Calculated properties

compound	system	theory	remark	result
Ta on Cu's site in amorphous Cu50Ta50	mean over sites	PBEsol on r2SCAN geometries	not checked against measurements; a learned potential made the glass; some hops differ from the host atom's; only 2 sites gave a value; sites were chosen for an easy hop of the host's atom	vacancy binding energy, Eb, with a neighbouring Cu vacancy (positive if attractive) 0.54 eV
substitutional Rh on the Cu site in amorphous Cu50Ta50	mean across local environments, one per site	r²SCAN	not checked against measurements; a learned potential made the glass; only 2 sites gave a value; sites were chosen for an easy hop of the host's atom	vacancy binding energy, Eb, with a neighbouring Cu vacancy (positive if attractive) 0.05 eV; hopping barrier to a neighbouring vacant Cu site 0.82 eV
substitutional Ag on the Cu site in amorphous Cu50Ta50	mean across local environments, one per site	r²SCAN	not checked against measurements; a learned potential made the glass; only 2 sites gave a value; sites were chosen for an easy hop of the host's atom	vacancy binding energy, Eb, with a neighbouring Cu vacancy (positive if attractive) 0.11 eV; hopping barrier to a neighbouring vacant Cu site 0.50 eV
Sn on Cu's site in amorphous Cu50Ta50	mean over sites	PBEsol on r2SCAN geometries	not checked against measurements; a learned potential made the glass; only 1 site gave a value; sites were chosen for an easy hop of the host's atom	vacancy binding energy, Eb, with a neighbouring Cu vacancy (positive if attractive) 0.04 eV; hopping barrier to a neighbouring vacant Cu site 0.97 eV